DFT results

Calculations on Y2Pd6In (space group P-3m1, trigonal) with PBEsol+DMFT yield a long-time d-shell moment in the paramagnet (maximum over sites) of 0.006 μ_B, a max. instantaneous d moment of 0.683 μ_B and a QP mass enhancement of 1.012.

With PBEsol+DMFT, we obtain for Ca2CuO3 (space group Immm, orthorhombic) (at 5 GPa) a long-time d-shell moment in the paramagnet (maximum over sites) of 0.740 μ_B and a max. instantaneous d moment of 0.901 μ_B.

With PBEsol+DMFT, we obtain for Mn2FeAl3 (space group P4/mmm, tetragonal) a long-time d-shell moment in the paramagnet (maximum over sites) of 2.122 μ_B and a max. instantaneous d moment of 2.664 μ_B.

Calculations on FeWS2Se2 (space group C2/m) (on the lattice of SnWS2Se2) with PBEsol+DMFT yield a long-time d-shell moment in the paramagnet (maximum over sites) of 2.898 μ_B and a max. instantaneous d moment of 3.045 μ_B.

Calculations on Co2Pd8Ga (space group C2/m) with PBEsol+DMFT yield a long-time d-shell moment in the paramagnet (maximum over sites) of 1.883 μ_B and a max. instantaneous d moment of 1.988 μ_B.

With PBEsol+DMFT, we obtain for Pd5Al (space group Pmmn, orthorhombic) a long-time d-shell moment in the paramagnet (maximum over sites) of 0.051 μ_B, a max. instantaneous d moment of 0.693 μ_B and a QP mass enhancement of 1.085.

With PBEsol+DMFT, we obtain for Zr3Pt2NiGe3 (space group P3m1, trigonal) (-1% biaxial strain in the (11-20) plane) a long-time d-shell moment in the paramagnet (maximum over sites) of 0.016 μ_B and a max. instantaneous d moment of 1.017 μ_B.

With PBEsol+DMFT, we obtain for D022 TiAl3 (space group I4/mmm) a long-time d-shell moment in the paramagnet (maximum over sites) of 0.162 μ_B, a max. instantaneous d moment of 1.669 μ_B and a QP mass enhancement of 1.139.